orthorhombic zinc metavanadate (Pbcn, no. 60); phonons at Γ and the response to a field (r²SCAN); low-frequency dielectric constant used as input to AMSET: 26.6; effective energy of the polar optical phonons: 68 meV
monoclinic LaAsP₄ (P2₁/m, no. 11); HSE06 hybrid DFT; theoretical Eg: 0.64 eV
tetragonal Ir₄SrB₄ (P4₂/n, no. 86); r²SCAN, with independent particles; optical constant k of the film at 248 nm: 2.03; refractive index n of the film at 248 nm: 2.20
trigonal MgBaO₂ (P3₁21, no. 152), (101̄2) surface; r2SCAN meta-GGA; surface energy per unit area: 1.10 J m-2